[r²SCAN] CsMoF4 (P21/c): computed bandgap = 2.56 eV
[r²SCAN] Mg2GaSbN4 (I-4): computed bandgap = 2.04 eV
[HSE06] Ga6Ge4O15 (P3): computed bandgap = 4.03 eV
[r2SCAN+rVV10] ordered Mg0.5Cd2.5As2 (Ibca): computed bandgap = 0.13 eV
[HSE06] Ca4Tm9H4O8F15 (P63mc) (remark: 4f levels left out): computed bandgap = 3.08 eV
[r²SCAN] Fe9Ga2Ge3Te8 (P3m1): computed bandgap = 0.00 eV
[HSE06] NaCoPtO4 (Pmmn): computed bandgap = 3.53 eV
[r²SCAN] Y3Zr2In3 (P63/mcm): computed bandgap = 0.00 eV
[r²SCAN] K2MgGa3F12 (Pn-3m): computed bandgap = 0.00 eV
[HSE06] La4Nd2O9 (C2/m) (remark: 4f levels left out): computed bandgap = 4.89 eV
[DD-r2SCANH] MnAlSi (I4mm): computed bandgap = 1.31 eV
[DD-RSH-CAM with spin-orbit coupling] YWN3 (R3c): computed bandgap = 2.26 eV
[DD-r2SCANH with spin-orbit coupling] Mg2TaN3 (Cmc21): computed bandgap = 4.81 eV
[DD-r2SCANH with spin-orbit coupling] ScSbS3 (Pnma): computed bandgap = 2.27 eV
[HSE06] BaPdF4 (I4/mcm): computed bandgap = 3.75 eV
[HSE06] BiCuVO5 (P212121): computed bandgap = 3.05 eV
[HSE06] Fe5O4S (P63/mmc): computed bandgap = 1.98 eV
[r²SCAN] KTaW2Si6N12 (P-62m): computed bandgap = 1.82 eV
[DD-RSH-CAM with spin-orbit coupling] bismuth trioxide (Pbca): computed bandgap = 3.69 eV [expt.: Bi2O3 (phase not stated): band gap = 2.8 eV (n-type)]
[DD-RSH-CAM] titanium orthosilicate (Cmc21): computed bandgap = 5.16 eV
[r2SCAN+U] Pt3TiO8 (P-1): computed bandgap = 1.44 eV
[G0W0 with spin-orbit coupling] InGa2N3 (Cmc21): computed bandgap = 2.27 eV
[HSE06] Ba2AuAs (R-3m): computed bandgap = 1.10 eV
[r²SCAN] Li2MgSiTe4 (I-4): computed bandgap = 2.14 eV
[HSE06] ordered Cd0.5Zn0.5Te0.5S0.5 (R3m): computed bandgap = 1.47 eV
[r²SCAN] Hf4AlC2 (Cmcm): computed bandgap = 0.00 eV
[HSE06] Cs2ZnSnTe4 (I-42m): computed bandgap = 1.54 eV
[TASK] AlAsO4 (Cmmm): computed bandgap = 2.98 eV
[HSE06] Re2IrB6 (Cmcm): computed bandgap = 0.00 eV
[HSE06] SbOSe (C2/m): computed bandgap = 1.02 eV
[HSE06] lithium niobate-type zinc metagermanate: computed bandgap = 3.62 eV
[DD-RSH-CAM with spin-orbit coupling] sodium tantalum oxide (R3c): computed bandgap = 5.47 eV [expt.: NaTaO3 (orthorhombic, Pnma): band gap = 4.1 eV (direct)]